## breaking of the silicon-silicon bond in SiF₃-SiH₃ (a molecular model of silicon) by the HF₂⁻ ion in water, associative attack at 1 molar etchant, with 3 more water molecules included explicitly
ωB97M-V/C-PCM//B3LYP-D4 results
remark: this method missed its lab check; the change with temperature is unreliable
log10 of the Eyring rate constant per bond (s⁻¹) at 80 °C and 1 M etchant: 3.2

## Si-N scission by HF (aqueous, H-rich nitride or polysilazane cluster model SiH₂(NH₂)-NHSiH₃), associative attack at 1 molar etchant, with 3 more water molecules included explicitly
DLPNO-CCSD(T)/CBS//B3LYP-D4 plus ωB97M-V/SMD solvation results
remark: this method missed its lab check; the change with temperature is unreliable; probably overstates the barrier, as another protonated group would leave first; ωB97M-V's Si-N barriers are far below those from measured etch rates
log10 of the Eyring rate constant per bond (s⁻¹) at 80 °C and 1 M etchant: 2.2

## a-SiO₂ with a surface OH coverage of 4.1 per nm², reaction O-H* + MoF6 → O-MoF5* + HF at a full inhibitor layer of (dimethylamino)trimethylsilane (bound by SiMe3(NMe2) + H* → SiC3H9* + C2H7N; 2.8 per nm²), less one molecule per cell,, 1.45 nm² supercell
r²SCAN+rVV10 results
remark: one patch of a glass that a learned potential made; the slab has a lower form
dTS(H–F), reacting atoms: 1.12 Å
dTS(Mo–O), reacting atoms: 2.06 Å
dTS(O–H), reacting atoms: 1.26 Å
dTS(Mo–F), reacting atoms: 2.17 Å

## anatase TiO₂, vacancy–Mg defect pair (V_O–Mg_Ti), charge 0, atom: Mg with 5 O at 1.96 to 2.01 Å, part of the defect
PBEsol ΔSCF on r²SCAN geometries results
remark: such values missed their lab check, which had only other elements; the frozen core may make Mg's shifts 10 to 20% too large
Mg 2p core-level binding energy shift relative to substitutional Mg on the Ti site in charge state -2: 0.43 eV

## surface step NH₃* + O* → NH₂* + OH* on the (111) face of iridium
optB88-vdW//rev-vdW-DF2 results
remark: the same calculation in rev-vdW-DF2 missed its lab check
activation barrier from reactants adsorbed at infinite separation: 1.02 eV

## gaseous PF5, name: phosphorus pentafluoride
B2GP-PLYP-D3(BJ)//ωB97X-D3(BJ) results
first vertical ionization energy: 15.51 eV

## BMe3 adsorbed on Ru(0001), with a quarter layer of O in hcp hollows (2×2), molecularly adsorbed at 0.99 per nm²
r²SCAN+rVV10 results
adsorbate net charge from Bader analysis: 0.08 e
adsorption-induced work function change: 0.07 eV

## a-Al₂O₃ with a surface OH coverage of 7.2 per nm², reaction O-H* + GaCl3 → O-GaCl2* + HCl, 1.11 nm² supercell
rev-vdW-DF2//r²SCAN+rVV10 results
remark: not checked against measurements; one patch of a glass that a learned potential made; other bonds change too; the slab has a lower form
energy change of reaction from isolated reactants to adsorbed products: -0.91 eV
ΔE, separated reactants → separated products: -0.57 eV
energy cost of desorbing the volatile by-product: 0.34 eV

## InGaZnO₄ in the amorphous phase, In atom (bonded to 6 O; 3.40 Å from the defect) at interstitial H (charge -1; as H on metal; nearest metals Ga at 1.6 Å, Ga at 2.6 Å, In at 2.7 Å, Zn at 2.9 Å and Ga at 3.0 Å)
r2SCAN results
remark: such values missed their lab check, which had only other elements; a learned potential made the glass; usually not the lowest form at this charge; the sign means little, as η is near 1
quadrupole coupling constant C_Q of ¹¹⁵In: 138 MHz
EFG asymmetry parameter η: 0.91

## gas-phase dissociative electron attachment e⁻ + BHMeCl → BHCl + CH3⁻
r²SCAN-D4//ωB97X-D3(BJ) results
remark: not checked against measurements
thermodynamic threshold (T = 0 K): 4.31 eV

## boron interstitial in the subsurface region of Rh(111), most stable subsurface site within 2.15 Å of the surface, 1.8 B per nm²
BEEF-vdW on rescaled rev-vdW-DF2 geometries results
remark: the same calculation in rev-vdW-DF2 missed its lab check on pure metals
boron absorption energy (gas reference: BH₃ minus 3/2 H₂, negative for exothermic uptake): -1.45 eV
energy relative to the adsorbed state B*: -0.43 eV

## monoclinic ZrO2 (space group P21/c), F on O's site, in its lowest form at each charge
HSE06 results
remark: not checked against measurements
hydrostatic strain-induced shift in formation energy for charge state q = +1 at ΔV/V = -1.5%, with EF at the valence band maximum: 1 meV
hydrostatic strain-induced shift in formation energy for charge state q = +1 at ΔV/V = +1.5%, with EF at the valence band maximum: -18 meV
change in defect formation energy at -2% biaxial strain in the (001) plane for charge state +1, with the Fermi level at the VBM: -92 meV
change in defect formation energy at +2% biaxial strain in the (001) plane for charge state +1, with the Fermi level at the VBM: 11 meV
formation energy relative to the unstrained crystal at -1% strain under [100] uniaxial stress, charge +1, Fermi energy at the valence band edge: -26 meV
formation energy relative to the unstrained crystal at +1% strain under [100] uniaxial stress, charge +1, Fermi energy at the valence band edge: 22 meV

## B20 CoSi (space group P2₁3, cubic), Ru-for-Co substitution
PBEsol results
remark: not checked against measurements
change in defect formation energy at -1.5% volumetric strain under hydrostatic deformation: 130 meV
change in defect formation energy at +1.5% volumetric strain under hydrostatic deformation: -123 meV
formation energy shift under -2% in-plane biaxial strain on (001): 224 meV
formation energy shift under +2% in-plane biaxial strain on (001): -188 meV
ΔEf at -1% strain under uniaxial stress along [100]: 38 meV
ΔEf at +1% strain under uniaxial stress along [100]: -35 meV

## cubic AlSb, interstitial Ni atom, Δμi = 0 for all elements, relative to the elemental phases
HSE06 results
remark: a lower state may be missing; a hybrid suits this metal reservoir poorly; not checked against measurements
formation energy with the Fermi level at midgap: 0.90 eV
favored charge state for the Fermi level at the gap center: 0.00 e
energy of formation for net charge +1 with the electron chemical potential at the VBM: 0.40 eV
energy of formation for net charge 0 with the electron chemical potential at the VBM: 0.90 eV
energy of formation for net charge -2 with the electron chemical potential at the VBM: 4.14 eV

## Cu (space group Fm-3m, cubic), Sn solute atom at the (100) surface, Sn terrace adatom, non-reconstructed (9 -1 1) slab, steps ∥ [011], 11.4 Å terraces, 7.6 Å of step per adatom
PBEsol results
height h above the ideal (unrelaxed) terrace: 1.85 Å
minimum Sn-Cu distance: 2.59 Å

## Be + Cd system (two neutral atoms in free space), CM-frame energies, classical scattering off the repulsive wall of the lowest electronic state found
scalar-relativistic ωB97M-V results
remark: not checked against measurements
transport cross-section σtr at E = 100 eV: 2.37 Å²
transport cross-section σtr at E = 300 eV: 1.30 Å²
transport cross-section σtr at E = 1000 eV: 0.567 Å²
transport cross-section σtr at E = 3000 eV: 0.237 Å²

## the gas-phase dissociation TeMe(vinyl) → Te(vinyl) + CH3
CCSD(T)//ωB97X-D3(BJ) results
remark: not checked against measurements
0 K bond dissociation energy: 2.21 eV

## parallel bilayer of GaS on H-MoTe2 sliding from AbA BccB to AbA CaaC stacking, stacking listed bottom to top, anions in uppercase, layers strained to a common in-plane lattice constant
LDA results
remark: not checked against measurements
unit-cell parameter: 3.498 Å
shift in the vacuum electrostatic potential step, Δ(V_above − V_below): 80.4 mV
switchable P_2D (half the absolute change in vertical dipole per area): 0.356 pC/m
sliding barrier (out of AbA BccB stacking): 25.71 meV per unit cell
sliding barrier per area (out of AbA BccB stacking): 2.426 meV/Å²
sliding barrier (out of AbA CaaC stacking): 9.16 meV per unit cell

## product complex of the vapor-phase ligand redistribution IrCl₃ + AlH₃ → IrHCl₂ + AlH₂Cl, triplet multiplicity
ωB97X-D3(BJ) results
Ir–Cl distance (bond broken in the reaction): 4.01 Å
bond order (Mayer) of the Ir–Cl bond broken on going from reactants to products: 0.00
Al–H distance (bond broken in the reaction): 3.67 Å
bond order (Mayer) of the Al–H bond broken on going from reactants to products: 0.00
r_Ir–H (bond formed during the reaction): 1.57 Å
Mayer bond order (MBO) of the Ir–H bond created during the reaction: 0.94

## Li + Na system (two neutral atoms in free space), Li → Na (at rest), vs. E_lab, classical scattering on the repulsive part of V(r), lowest state found
scalar-relativistic r²SCAN results
remark: not checked against measurements
nuclear stopping power per unit atomic number density at 130 eV: 57.2 eV Å²
nuclear stopping power per unit atomic number density at 391 eV: 74.4 eV Å²
nuclear stopping power per unit atomic number density at 1302 eV: 77.3 eV Å²
nuclear stopping power per unit atomic number density at 3906 eV: 70.4 eV Å²

## gas-phase dissociative ionization e⁻ + ZrCl(NMe2) → Zr(NMe2)⁺ (rearranged) + Cl + 2 e⁻
r²SCAN-D4//ωB97X-D3(BJ) results
remark: not checked against measurements; a ground state's spin is unsure
thermodynamic threshold (T = 0 K): 10.99 eV

## the gas-phase dissociation V(O)Me → VMe + O
ωB97M-V//ωB97X-D3(BJ) results
remark: not checked against measurements; unsure, as CCSD(T) disagrees
0 K bond dissociation energy: 6.24 eV

## Sn/1T-HfSe₂ monolayer with one upper-face Se monovacancy (one Sn atom, no substrate)
rev-vdW-DF2 on r²SCAN+rVV10 geometries results
remark: not checked against measurements; assumes that the spin changes freely
top-to-bottom penetration barrier (Eb) from the as-landed adsorbed state: 2.98 eV
permeation barrier through the sheet from the lower side, relative to the adsorption site where the atom lands: 1.89 eV

## antiparallel bilayer of Bi2Se3 on InSe in AbbA CbAcB stacking, stacking listed bottom to top, anions in uppercase, layers strained to a common in-plane lattice constant
HSE06 on r²SCAN+rVV10 geometries results
remark: not checked against measurements
valence band edge vs. the vacuum level above the top surface (at 0.12 of the way along Γ→K): -6.010 eV
layer-projected weight of the valence band maximum (VBM) on layer 1 from the bottom: 53 %
layer-projected weight of the valence band maximum (VBM) on layer 2 from the bottom: 47 %
Γ-point CB edge position vs. top vacuum level: -4.748 eV
wavefunction weight on layer 1 from the bottom at the conduction band edge Ec: 7 %
wavefunction weight on layer 2 from the bottom at the conduction band edge Ec: 93 %

## O vacancy in an O-enriched stack of amorphous SiO₂ between W(110) electrodes, 1.8 extra O per nm², at interface 2, 1.7 Å away from the last atomic plane of the electrode, bonded to 1×Si and 2×W, 8.8×10¹³ cm⁻²
LAK results
remark: one site in one model; includes a wider rearrangement of the stack; not checked against measurements
defect formation energy, EF set by the metal electrode, μ from the total energy of the O₂ molecule: 4.20 eV
O scavenging energy, site to electrode interstitial (negative if favorable): 4.91 eV
O transfer energy from this site to the nearer interface (negative = favourable): 0.14 eV

## Re at the Mo(110)/TiN(001) coincidence interface, substituting for Mo 3.2 Å from the interface plane, one solute atom per 0.84 nm², matched at 12:10 surface cells, rotated by 26.2°, TiN strained by -1.9% and -4.1%
r2SCAN results
remark: not checked against measurements; an idealized interface, with no sites tried inside the TiN
energy of the segregated solute minus that of the solute on a substitutional site in bulk Mo: -0.21 eV

## SiCl₂SiCl₃(ads) → SiCl₃(ads) + SiCl₂(ads) on C54-phase TiSi₂(111) with Si termination
harmonic transition-state theory on RPBE//rev-vdW-DF2 results
log10 of the rate constant of the forward reaction in s⁻¹ at 200 °C: 6.2
log10 of the rate constant of the forward reaction in s⁻¹ at 300 °C: 7.3
log10 of the rate constant of the forward reaction in s⁻¹ at 400 °C: 8.1
log₁₀(k_−1/s⁻¹), reverse step, per site with θ = 1 for each reacting adsorbate, T = 300 °C: 5.4

## Zn segregant at the Ti-terminated Cu(111)/TiN(111) coincidence interface, most energetically favourable site, 1 impurity atom per 0.66 nm², cell matching 4:3, misorientation 30°, strain on TiN -2.4%/-2.4%
r2SCAN results
remark: an idealized interface, with no sites tried inside the TiN
nearest Cu neighbor distance of the Zn solute: 2.41 Å
nearest Ti neighbor distance of the Zn solute: 2.79 Å
local magnetic moment of the Zn solute from Hirshfeld analysis: 0.00 μ_B
Voronoi volume of the Zn solute: 12.5 Å^3

## pristine W(100), one impact of a neutral 15 eV He atom, incident along the normal, on a line that passes 1.81 Å from W at the top and 1.89 Å from W at the top, slab at 0 K, at the moment of the greatest force on the projectile
RPBE on r²SCAN geometries results
remark: not checked against measurements; one trajectory, not a mean
potential energy with respect to the substrate at rest and the projectile at infinite separation: 12.41 eV

## gaseous GaMe(nPr), name: methyl(propyl)gallium
ωB97M-V//ωB97X-D3(BJ) results
proportion of Ga 4p character in the extra electron's orbital in the optimised anion structure: 36 %
proportion of Ga 4s character in the extra electron's orbital in the optimised anion structure: 28 %
proportion of C 2p character in the extra electron's orbital in the optimised anion structure: 18 %
proportion of H 1s character in the extra electron's orbital in the optimised anion structure: 6 %
proportion of C 2s character in the extra electron's orbital in the optimised anion structure: 4 %
proportion of the additional electron's orbital in the relaxed negative ion not described by the free atoms' occupied shells: 7 %

## fluorine substituting for oxygen in amorphous indium gallium zinc oxide (In:Ga:Zn = 10:1:1), mean over sites, EF = E_CBM, vs. ½F₂ and ½O₂
r2SCAN results
remark: a learned potential made the glass; not checked against measurements; some sites trap no further electrons
defect formation energy, q = +1: -1.54 eV

## bare Si(001)-2×1 surface with one Ge atom buried just below the reaction site, reaction GeH4(g) → GeH3* + H* (dissociative adsorption) at the two atoms of one dimer (bare Si and bare Si), 2.36 nm² surface cell
r²SCAN+rVV10 results
remark: not checked against measurements
reactant adsorption energy (negative if bound): -0.46 eV
reaction energy relative to the separated reactants: -2.42 eV